Simulation summary

ML MoSSe (Se side down) supported on RuAl(110) was studied in r2SCAN+rVV10 with HSE06 band edges (remark: this method failed a lab check: a barrier's change between two contacts, against spectra), where its Schottky barrier Φn equals 0.916 eV and its Schottky barrier Φp equals 1.03 eV.

Within r2SCAN+rVV10 with HSE06 band edges, spinel-structured ZnAl2O4(001) covered by W(110) is found to have a Schottky barrier Φn of 2.58 eV.

rhombohedral oxyfluoride-structured YOF(0001) covered by Sb(0001) was studied in r2SCAN+rVV10 with HSE06 band edges, where its Schottky barrier Φn equals 3.34 eV.

monolayer PtSe2 on Au(111) was studied in r2SCAN+rVV10 with HSE06 band edges (remark: this method failed a lab check: a barrier's change between two contacts, against spectra), where its Schottky barrier Φn equals 0.780 eV and its Schottky barrier Φp equals 0.961 eV.

Within r2SCAN+rVV10 with HSE06 band edges, Cu(111) on ZrO2(001) (tetragonal zirconia structure) is found to have a Schottky barrier Φn of 1.13 eV. In experiments on Cu on ZrO2, the Schottky barrier for electrons is 3.25 eV (ALD film on (100) Si, internal photoemission).

Within r2SCAN+rVV10 with HSE06 band edges, ML ZrS2 supported on Nb(100) (remark: the sheet didn't stay whole; this method failed a lab check: a barrier's change between two contacts, against spectra) is found to have a Schottky barrier Φn of 0.617 eV and a Schottky barrier Φp of 1.37 eV.

Within r2SCAN+rVV10 with HSE06 band edges, NbPd3(001) (I4/mmm) on Pr2O2S(01-11) (P-3m1) (remark: this method failed a lab check: a barrier's change between two metals on one substrate; 4f levels left out) is found to have a Schottky barrier Φn of 0.991 eV and a Schottky barrier Φp of 2.88 eV.

MnIr(110) (P4/mmm) on La2O3(01-11) (P-3m1) was studied in r2SCAN+rVV10 with HSE06 band edges (remark: this method failed a lab check: a barrier's change between two metals on one substrate), where its Schottky barrier Φn equals 2.45 eV and its Schottky barrier Φp equals 2.83 eV.

Within r2SCAN+rVV10 with HSE06 band edges, V2GaC(0001) (P63/mmc) on BeS(110) (F-43m) (remark: this method failed a lab check: a barrier's change between two metals on one substrate) is found to have a Schottky barrier Φn of 1.19 eV and a Schottky barrier Φp of 2.89 eV.

ML HfSe2 supported on Ti(11-20) was studied in r2SCAN+rVV10 with HSE06 band edges (remark: the sheet didn't stay whole; this method failed a lab check: a barrier's change between two contacts, against spectra), where its Schottky barrier Φn equals 0.391 eV and its Schottky barrier Φp equals 0.745 eV.

Au(110) (Fm-3m) on Bi4Si3O12(110) (I-43d) was studied in r2SCAN+rVV10 with HSE06 band edges (remark: this method failed a lab check: a barrier's change between two metals on one substrate), where its Schottky barrier Φn equals 2.14 eV and its Schottky barrier Φp equals 2.70 eV.

P63/mmc La(0001) on P-3m1 BaMg2P2(0001) was studied in r2SCAN+rVV10 with HSE06 band edges (remark: this method failed a lab check: a barrier's change between two metals on one substrate), where its Schottky barrier Φn equals 0.0701 eV and its Schottky barrier Φp equals 1.69 eV.

P4/nmm TaMoN(001) on R-3c AlF3(01-12) was studied in r2SCAN+rVV10 with HSE06 band edges (remark: this method failed a lab check: a barrier's change between two metals on one substrate), where its Schottky barrier Φn equals 3.74 eV and its Schottky barrier Φp equals 7.01 eV.

monolayer α-In2Se3 (octahedral In down) on Zr(0001) was studied in r2SCAN+rVV10 with HSE06 band edges (remark: the sheet didn't stay whole; this method failed a lab check: a barrier's change between two contacts, against spectra), where its Schottky barrier Φn equals 0.651 eV and its Schottky barrier Φp equals 0.887 eV.

Nb2AlC(0001) (P63/mmc) on Cu2ZnGeSe4(101) (I-42m) was studied in r2SCAN+rVV10 with HSE06 band edges (remark: this method failed a lab check: a barrier's change between two metals on one substrate), where its Schottky barrier Φn equals -0.120 eV and its Schottky barrier Φp equals 0.915 eV.

Li on InGaAs2(110) was studied in r2SCAN with HSE06 band edges (remark: this method failed a lab check: a barrier's change between two contacts on one III–V crystal; this method failed a lab check: a barrier's change between two nitrides or other such compounds on Si or Ge), where its Schottky barrier Φn equals -0.769 eV and its Schottky barrier Φp equals 1.29 eV.

Ti2GaC(0001) (P63/mmc) on Ge2Sb2Te5(0001) (P-3m1) was studied in r2SCAN+rVV10 with HSE06 band edges (remark: this method failed a lab check: a barrier's change between two metals on one substrate), where its Schottky barrier Φn equals -0.0993 eV and its Schottky barrier Φp equals 0.432 eV.

Ni(100) (Fm-3m) on SiO2(001) (I-42d) was studied in r2SCAN+rVV10 with HSE06 band edges (remark: this method failed a lab check: a barrier's change between two metals on one substrate), where its Schottky barrier Φn equals 3.36 eV and its Schottky barrier Φp equals 4.47 eV. Experiment gives Ni on SiO2 (amorphous) a Schottky barrier for electrons of 3.6 eV (film, relative to Al barrier set at 3.2 eV, MOS flat-band voltage).

LaRu2(111) (Fd-3m) on HfS2(0001) (P-3m1) was studied in r2SCAN+rVV10 with HSE06 band edges (remark: this method failed a lab check: a barrier's change between two metals on one substrate), where its Schottky barrier Φn equals 0.226 eV and its Schottky barrier Φp equals 1.62 eV.

Within r2SCAN+rVV10 with HSE06 band edges, ML MoSe2 supported on Mo(111) (remark: this method failed a lab check: a barrier's change between two contacts, against spectra) is found to have a Schottky barrier Φn of 0.756 eV and a Schottky barrier Φp of 1.05 eV.

Within r2SCAN with HSE06 band edges, Dy on Cd2SeTe(001) (remark: this method failed a lab check: a barrier's change between two contacts on one III–V crystal; this method failed a lab check: a barrier's change between two nitrides or other such compounds on Si or Ge; 4f levels left out) is found to have a Schottky barrier Φn of -0.308 eV and a Schottky barrier Φp of 1.40 eV.

Within r2SCAN+rVV10 with HSE06 band edges, Pnma Cr3C2(001) on Imma SiB3(100) (remark: this method failed a lab check: a barrier's change between two metals on one substrate) is found to have a Schottky barrier Φn of 1.12 eV and a Schottky barrier Φp of 1.07 eV.

MgAg(110) (Pm-3m) on ZrO2(001) (P42/nmc), coincidence cell 2 was studied in r2SCAN+rVV10 with HSE06 band edges (remark: this method failed a lab check: a barrier's change between two metals on one substrate), where its Schottky barrier Φn equals 0.638 eV and its Schottky barrier Φp equals 5.05 eV.

Within r2SCAN+rVV10 with HSE06 band edges, Au(111) on ZrO2(100) (polar orthorhombic hafnia structure) is found to have a Schottky barrier Φn of 1.77 eV. Measurements on Au on ZrO2 find a Schottky barrier for electrons of 3.5 eV (ALD film on (100) Si, internal photoemission).

Within r2SCAN+rVV10 with HSE06 band edges, Cmcm TaB(010) on P42/mnm MnO2(100), fit 2 (remark: this method failed a lab check: a barrier's change between two metals on one substrate) is found to have a Schottky barrier Φn of 0.138 eV and a Schottky barrier Φp of 1.64 eV.

Within r2SCAN+rVV10 with HSE06 band edges, Fm-3m ZrN(100) on Fm-3m CaTe(100) (remark: this method failed a lab check: a barrier's change between two metals on one substrate) is found to have a Schottky barrier Φn of 0.0409 eV and a Schottky barrier Φp of 1.98 eV.

Within r2SCAN+rVV10 with HSE06 band edges, P-3m1 Sc2C(0001) on F-43m BAs(111)B (remark: this method failed a lab check: a barrier's change between two metals on one substrate) is found to have a Schottky barrier Φn of 0.926 eV and a Schottky barrier Φp of 0.828 eV.

In2O3(11−20) (corundum type) covered by Ru(0001) was studied in r2SCAN+rVV10 with HSE06 band edges, where its Schottky barrier Φn equals -0.244 eV.

NiS(02-21) (R3m) on BaZnF4(010) (Cmc21) was studied in r2SCAN+rVV10 with HSE06 band edges (remark: this method failed a lab check: a barrier's change between two metals on one substrate), where its Schottky barrier Φn equals 2.98 eV and its Schottky barrier Φp equals 4.19 eV.

Within r2SCAN+rVV10 with HSE06 band edges, TiRu(110) (Pm-3m) on CdS(110) (F-43m) (remark: this method failed a lab check: a barrier's change between two metals on one substrate) is found to have a Schottky barrier Φn of -0.204 eV and a Schottky barrier Φp of 2.31 eV.

Within r2SCAN+rVV10 with HSE06 band edges, PrPt2(111) (Fd-3m) on InSe(0001) (P63/mmc) (remark: this method failed a lab check: a barrier's change between two metals on one substrate; 4f levels left out) is found to have a Schottky barrier Φn of 0.774 eV and a Schottky barrier Φp of 0.348 eV.

Within r2SCAN with HSE06 band edges, Y on AlAs(001) (remark: this method failed a lab check: a barrier's change between two contacts on one III–V crystal; this method failed a lab check: a barrier's change between two nitrides or other such compounds on Si or Ge) is found to have a Schottky barrier Φn of 0.359 eV and a Schottky barrier Φp of 1.63 eV.